Calculated properties

Q: What does PBEsol give for a film, in (100) orientation, of Hf₂IrCo₂ (thickness ≈ 10 Å, indices referred to the ordered cell, Ru substituted for the outermost Co)?
A: The average DOS within approximately ±0.2 eV of the Fermi level is 0.965 states/eV per atom.

Q: What does optB88-vdW give for a (101̄0)-oriented surface of Ca₂Pd₆Sb₃ (P6̄2m) (slab thickness = 19.7 Å) (remark: doubtful)?
A: The average DOS within approximately ±0.2 eV of the Fermi level is 0.388 states/eV per atom.

Task: estimate the PBEsol result for La₃Pd₂NiSn₃ (P6̄2m).
Answer: average DOS within approximately ±0.2 eV of the Fermi level 0.296 states/eV per atom, GH 44.83 GPa, Hill Young's modulus EH 115.7 GPa, elastic constant C11 143.8 GPa, elastic constant C12 53.54 GPa and elastic constant C13 73.15 GPa

Q: What does HSE06 give for CaRuRhC₂ (I4̄m2)?
A: The average DOS within approximately ±0.2 eV of the Fermi level is 0.205 states/eV per atom.

Task: estimate the r2SCAN result for a (010)-oriented surface of Ni₂Cu₁₃ (P1̄) (slab thickness = 10.7 Å).
Answer: average DOS within approximately ±0.2 eV of the Fermi level 0.395 states/eV per atom

Q: What does PBEsol give for RuCo₂PtAl₄ (R3̄m)?
A: The average DOS within approximately ±0.2 eV of the Fermi level is 0.459 states/eV per atom, the GH is 95.61 GPa, the Hill Young's modulus EH is 247.8 GPa, the elastic constant C11 is 347.1 GPa, the elastic constant C12 is 141.4 GPa and the elastic constant C13 is 119.5 GPa.

Task: estimate the PBEsol result for a (110)-oriented surface of CaRu₂Ga₃ (Cmcm) (slab thickness = 12.1 Å).
Answer: average DOS within approximately ±0.2 eV of the Fermi level 0.596 states/eV per atom

Task: estimate the PBEsol result for a (001)-oriented surface of uranium antimonide (USb) (Fm3̄m) (slab thickness = 9.1 Å).
Answer: average DOS within approximately ±0.2 eV of the Fermi level 3.593 states/eV per atom, degree of spin polarisation around EF 87.93 % and largest on-site spin moment 2.323 μB

Task: estimate the r2SCAN result for a (100)-oriented surface of La₄InTe₃ (I4/mmm) (slab thickness = 16.0 Å).
Answer: average DOS within approximately ±0.2 eV of the Fermi level 0.426 states/eV per atom

Q: What does HSE06 give for a film, in (100) orientation, of CoPt₂Ni₄ (thickness ≈ 8 Å, indices referred to the ordered cell, Pd substituted for the outermost Pt)?
A: The average DOS within approximately ±0.2 eV of the Fermi level is 0.278 states/eV per atom, the degree of spin polarisation around EF is -18.04 % and the largest on-site spin moment is 2.359 μB.

Task: estimate the r2SCAN result for the (10-10) surface of Mg3Y3PdCu2 (P-62m) (6.4 Å film).
Answer: average DOS within approximately ±0.2 eV of the Fermi level 0.776 states/eV per atom

Q: What does PBEsol give for the (100) surface of V9W (P21/m) (14.0 Å film)?
A: The average DOS within approximately ±0.2 eV of the Fermi level is 1.401 states/eV per atom.